Simulation summary

## ScAl [Pm-3m, no. 221], He(i) defect, He at its preferred site, with 2 Sc in its coordination shell
r²SCAN results
ħω_min of the three He normal modes (frozen host): 49 meV
He vibrational energy ħω (middle of three modes, frozen host lattice): 49 meV
highest He vibrational frequency ħω in the rigid-lattice approximation: 104 meV

## Co [Fm-3m], He migration by the interstitial mechanism, ferromagnetic, at the highest saddle for diffusion in three dimensions, He next to 6 Co
RPBE results
ħω of He (softer of two modes perpendicular to the path, fixed host): 43 meV
ħω of He (stiffer of two modes perpendicular to the path, fixed host): 50 meV